monoclinic CaSb2F12 (space group C2, #5)
functional: r²SCAN+rVV10
G: 10.3 GPa
elastic modulus (E): 26.3 GPa
ν: 0.27
volumetric mass density: 4.03 g/cc
bulk modulus of elasticity: 18.8 GPa
elastic anisotropy index Aᵁ: 1.5

monoclinic AuInS (space group P2_1/c, #14)
functional: r²SCAN
bulk modulus of elasticity: 37.3 GPa

orthorhombic GeO (germanium(II) oxide) (space group Pca2_1, #29)
functional: r²SCAN+rVV10
formation energy relative to the convex hull: 170 meV atom⁻¹
cohesive energy: 4.71 eV per atom
volumetric mass density: 4.67 g/cc

monoclinic BaAg2GeSeS3 (space group Cm, #8)
functional: r²SCAN
r2SCAN band gap without spin-orbit coupling: 0.86 eV

CsKCrO4 (space group P21/m)
functional: r²SCAN shifted to the HSE06 gap
long-wavelength index of refraction: 1.82
ion-clamped dielectric constant: 3.30
n(589 nm): 1.86
Δn (long-wavelength limit): 0.022
birefringence value (Δn) at λ = 589 nm: 0.024
constringence: 23

Cr2RhPt9 (space group P4/mmm)
functional: r²SCAN
remark: metallic, and in good metals electrons carry most of the heat
Pugh's ratio B/G: 2.76
longitudinal speed of sound: 4.45 km/s
transverse sound velocity: 2.20 km/s
mean sound speed: 2.47 km/s
ΘD: 299 K
lower limit of lattice thermal conductivity: 0.81 W/m-K

tetragonal Y3MgAg2 (space group P4/mmm, #123)
functional: r²SCAN
ρλ along the worst axis: 16.0 ×10⁻¹⁶ Ω m²

Ca2MgZn6 (space group P-3m1)
functional: r²SCAN
reflectance at 450 nm: 72 %
reflectance at 550 nm: 81 %
reflectance at 633 nm: 83 %
reflectance at 650 nm: 83 %

monoclinic C6H4N2O10Zn (space group C2/c, #15)
functional: r²SCAN+rVV10
electron DOS effective mass: 19 mₑ
Nc at 300 K: 2.1e+21 per cm³
splitting between the lowest and second-lowest conduction bands: 0.00 eV
valence-band hole effective mass: 7.5 mₑ
density of states effective mass of holes: 7.2 mₑ
effective valence band density of states (300 K): 4.9e+20 per cm³

cubic TiVW2 (space group F-43m, #216)
functional: r²SCAN
unscreened intraband plasma energy: 4.64 eV
ħω of the lowest plasmon: 10.50 eV
solar absorptance αs (opaque): 38 %
visible transmittance T_vis at a film thickness of 10 nm: 21 %
interband ε2 averaged over 800–2500 nm: 51

hexagonal Hf3Mn3Ge2Si (space group P-62m, #189)
functional: r²SCAN
site-projected magnetic moment of Hf: -0.27 μ_B
site-projected magnetic moment of Mn: 3.19 μ_B
site-projected magnetic moment of Si: -0.09 μ_B

monoclinic Cs2RbPaSe4 (space group P2/m, #10)
functional: r²SCAN+rVV10
Pugh's ratio B/G: 1.86
longitudinal speed of sound: 3.00 km/s
transverse sound velocity: 1.68 km/s
mean sound speed: 1.87 km/s
ΘD: 167 K
lower limit of lattice thermal conductivity: 0.32 W/m-K

monoclinic Ca2YPaSb4 (space group P2/m, #10)
functional: r²SCAN+rVV10
avg. Bader vol. (Ca): 15.0 Å^3
avg. Bader vol. (Y): 17.0 Å^3
avg. Bader vol. (Pa): 23.5 Å^3
avg. Bader vol. (Sb): 44.1 Å^3

orthorhombic TiV5Mo6 (space group Immm, #71)
functional: r²SCAN
interband part of Im ε(ω) at a photon energy of 0.5 eV: 75
interband part of Im ε(ω) at a photon energy of 0.75 eV: 42
interband part of Im ε(ω) at a photon energy of 1 eV: 28
interband part of Im ε(ω) at a photon energy of 1.25 eV: 26
interband part of Im ε(ω) at a photon energy of 1.5 eV: 27
interband part of Im ε(ω) at a photon energy of 2 eV: 27

orthorhombic Zn2SiO5 (space group Imm2, #44)
functional: r²SCAN
effective hole mass parallel to b: 7.2 mₑ
hole eff. mass (a direction): 8.2 mₑ
hole effective mass along the c axis: 35 mₑ

tetragonal LiAcAgGe2 (space group I-4m2, #119)
functional: r²SCAN
DOS(EF): 0.26 per eV per atom

orthorhombic CaSiN2 (calcium silicon nitride) (space group Pbca, #61)
functional: r²SCAN shifted to the HSE06 gap
long-wavelength index of refraction: 2.10
ion-clamped dielectric constant: 4.39
n(589 nm): 2.15
Δn (long-wavelength limit): 0.014
birefringence value (Δn) at λ = 589 nm: 0.016
constringence: 31

tetragonal BaCu2GaSn (space group P4/nmm, #129)
functional: r²SCAN
Ba-5d N(EF) per eV per Ba atom: 0.63
Cu-3d N(EF) per eV per Cu atom: 0.11
Ga-4s N(EF) per eV per Ga atom: 0.044
Ga-4p N(EF) per eV per Ga atom: 0.89
Sn-5s N(EF) per eV per Sn atom: 0.074
Sn-5p N(EF) per eV per Sn atom: 0.36

Li3Sr2TaN4 (space group Pnnm)
functional: r²SCAN
G: 55.2 GPa
elastic modulus (E): 138 GPa
ν: 0.25
volumetric mass density: 5.29 g/cc
bulk modulus of elasticity: 92.6 GPa
elastic anisotropy index Aᵁ: 0.13

orthorhombic MgCdS2 (space group Pna2_1, #33)
functional: r²SCAN
volume per atom: 24.0 Å^3/atom

orthorhombic Y3GaTe2 (space group Immm, #71)
functional: r²SCAN+rVV10
colour parameter L*: 65
redness (a*): 3
b*: 0.00
chroma (C*ab): 3

triclinic Tl2Co(H2P2O7)2·2H2O (space group P-1, #2)
functional: r²SCAN+U
avg. Bader vol. (Tl): 31.0 Å^3
avg. Bader vol. (Co): 9.2 Å^3
avg. Bader vol. (H): 1.5 Å^3
avg. Bader vol. (P): 2.9 Å^3
avg. Bader vol. (O): 16.8 Å^3

monoclinic Sr6ZnRu2O12 (space group C2/m, #12)
functional: r²SCAN
avg. Bader vol. (Sr): 16.5 Å^3
avg. Bader vol. (Zn): 8.0 Å^3
avg. Bader vol. (Ru): 9.4 Å^3
avg. Bader vol. (O): 13.7 Å^3

trigonal PbMgCdF6 (space group P-31c, #163)
functional: HSE06
computed lowest direct bandgap: 5.86 eV
computed band gap with SOC: 5.36 eV
computed Eg^dir (with SOC): 5.59 eV

ZrPdSi (space group P21/m)
functional: r²SCAN
interband part of Im ε(ω) at a photon energy of 3 eV: 16
interband part of Im ε(ω) at a photon energy of 5 eV: 8.4

orthorhombic BaZn2Al5 (space group Immm, #71)
functional: r²SCAN
NN Zn–Al separation: 2.52 Å
NN Ba–Zn separation: 3.35 Å

tetragonal La2InAl2 (space group P4/mbm, #127)
functional: r²SCAN
spectral width of the hyperbolic regime: 0.00 eV
interband ε2 averaged over 800–2500 nm: 37

Tl4UPu3S8 (space group R-3m)
functional: r²SCAN+rVV10
Js: 0.49 T

tetragonal Sr2Au4Zn3Sn (space group P-4m2, #115)
functional: r²SCAN
plasma energy: 4.49 eV
Fermi-surface rms average of vF: 6.84 ×10⁵ m/s
product of electrical resistivity ρ and carrier mean free path λ: 17.8 ×10⁻¹⁶ Ω m²
lowest Drude plasma frequency: 3.32 eV
maximum plasma energy ħω_p: 4.97 eV
product of resistivity and electron mean free path along the most favourable axis: 14.3 ×10⁻¹⁶ Ω m²

monoclinic Sr2Ca2CoFe3O12 (space group Pm, #6)
functional: r²SCAN+U
per-atom electron population of the occupied Co(3d) states: 6.7
DOS-weighted average of E − EF over occupied Co 3d states: -5.18 eV
per-atom electron population of the occupied Fe(3d) states: 5.6
DOS-weighted average of E − EF over occupied Fe 3d states: -6.06 eV
per-atom electron population of the occupied O(2p) states: 5.1
DOS-weighted average of E − EF over occupied O 2p states: -2.69 eV

tetragonal ScMg3Cu4 (space group P4/mmm, #123)
functional: r²SCAN
spectral width of the hyperbolic regime: 0.00 eV
interband ε2 averaged over 800–2500 nm: 37

tetragonal Ti2AgAu (space group P4mm, #99)
functional: r²SCAN
volume per atom: 16.8 Å^3/atom